r²SCAN+rVV10 run on bare Rh(111), O atom (in C2CoNO3; bonded to N) of reacted Co(CO)3(NO) (split into C2CoNO3 (on Rh) and CO (on Rh)), coverage 1.01 per nm² (remark: other products may be lower) finished: bond distance R(O–N) = 1.15 Å, height relative to the topmost heavy atom of the surface before adsorption = 4.3 Å
r²SCAN+rVV10 run on adsorbate-free (111) surface of CoSi₂ with Si/Co/Si as its top three atomic layers, O atom (bonded to N, and to Si of the surface) of intact adsorbed N2O, 0.91 nm⁻² coverage (remark: at best metastable, as a reacted form is lower) finished: bond distance R(O–N) = 1.37 Å, length of the O-Si bond to the substrate = 1.75 Å, height relative to the topmost heavy atom of the surface before adsorption = 1.7 Å